Simulation summary

## LuPu2O4 (space group Fd-3m)
r²SCAN+U results
magnetization: 1.10 T
spin polarization at EF: 100 %

## Ce2YN3 (space group Immm)
r2SCAN results
magnetization: 0.16 T
spin polarization at EF: 70 %